Computed values

HSE06 at r²SCAN's lattice predicts that the (Ge_C + C_i) complex in cubic diamond (C) (charge -1, Cs symmetry, local vibrational mode: the highest of 5 found about its light atoms, mainly a stretch of C-C) (remark: the defect has a further local mode, which wasn't calculated) has a harmonic vibrational frequency of 1862 cm⁻¹.